{"compound": "AlF3(s)", "space_group": "R-3c", "system": "etch reaction AlF3(s) + PMe3(g) → AlF3(PMe3)(g)", "method": "HSE06-D3(BJ)//r²SCAN+rVV10", "remark": "only r2SCAN+rVV10 has a lab check's verdict", "overall reaction energy per atom removed [eV]": 1.47}
{"compound": "fluorinated α-Al2O3(0001) with 15.3×10¹⁴ F/cm²", "system": "reaction Al* + 3 F* + 2 pyridine(g) → Al vacancy + AlF3(py)2(g) (py = pyridine) at a top Al atom (originally bonded to 3 O and 3 F), 1.37 nm² surface cell", "method": "ωB97M-V//r²SCAN+rVV10", "remark": "not checked against measurements", "overall reaction energy per atom removed [eV]": 1.89}
{"compound": "amorphous HfO2 (6.7 F nm⁻²)", "system": "reaction Hf* + 4 F* + C2H6(g) → Hf vacancy + HfF3(C2H5)(g) + HF(g) at a top Hf atom (originally bonded to 5 F and 1 O), 1.19 nm² surface cell", "method": "r²SCAN+rVV10", "remark": "this method missed its lab check on which materials etch; one patch of a glass that a learned potential made; the surface is metastable, as it has a lower form", "overall reaction energy per atom removed [eV]": 6.66}